compound & symmetry & case & functional & remark & cell volume per atom [Å3/atom] \\
\hline
Ce$_{3}$GaN & Pm$\bar{3}$m & - & HISS & doubtful & 25.0 \\
Rb2HgGeSe4 & I-42m & -1% biaxial strain in the (100) plane & GGA-PBEsol & - & 28.5 \\
Co2CuAl2 & Cm & - & PET-OMat-S (machine-learned potential) & - & 12.4 \\
BaAuIn$_{3}$ & I4mm & - & HSE & - & 28.0 \\